| formula | method | remark | static relative permittivity |
|---|---|---|---|
| amorphous aluminum lanthanum silicon oxide (Al0.35La0.35Si0.3O1.65) | r2SCAN meta-GGA | a learned potential made the glass | 11.7 |
| amorphous aluminum lutetium silicon hafnium oxide (Al0.55Lu0.3Si0.09Hf0.06O1.575) | r2SCAN meta-GGA | a learned potential made the glass | 9.67 |
| amorphous Ge33Te34Se33 | r2SCAN meta-GGA | a learned potential made the glass | 16.0 |
| amorphous Hf60Al40 oxide | r2SCAN meta-GGA | a learned potential made the glass | 17.4 |
| amorphous aluminum silicon oxide (Al0.57Si0.43O1.715) | r2SCAN meta-GGA | a learned potential made the glass | 6.12 |
| amorphous Se-Si-Ge (28 at.% Si and 22 at.% Ge, balance Se) | r2SCAN meta-GGA | a learned potential made the glass | 9.74 |
| amorphous La32.7Mg10.9O49N7.3 | r2SCAN meta-GGA | a learned potential made the glass | 25.2 |
| amorphous Te-Ge-As (24 at.% Ge and 18 at.% As, balance Te) | r2SCAN meta-GGA | a learned potential made the glass | 21.9 |
| amorphous Hf26.8Ba15.7O33.9N23.6 | r2SCAN meta-GGA | a learned potential made the glass | 17.4 |
| amorphous Sn43Ga32Zn18Ge7 oxide | r2SCAN meta-GGA | a learned potential made the glass | 13.9 |
| amorphous tantalum hafnium lanthanum oxide (Ta0.64Hf0.29La0.07O2.285) | r2SCAN meta-GGA | a learned potential made the glass | 18.2 |
| amorphous Al25.7Sr11.1B6O54.3N2.9 | r2SCAN meta-GGA | a learned potential made the glass | 9.44 |
| amorphous hafnium lanthanum strontium niobium oxide (Hf0.5La0.24Sr0.2Nb0.06O1.71) | r2SCAN meta-GGA | a learned potential made the glass | 19.0 |
| amorphous (Ti0.68Hf0.2Te0.12)O2 | r2SCAN meta-GGA | a learned potential made the glass | 26.7 |
| amorphous zirconium zinc niobium oxide (Zr0.58Zn0.25Nb0.17O1.835) | r2SCAN meta-GGA | a learned potential made the glass | 22.3 |
| amorphous Zr23.3Y13.1O58.5N5.1 | r2SCAN meta-GGA | a learned potential made the glass | 22.4 |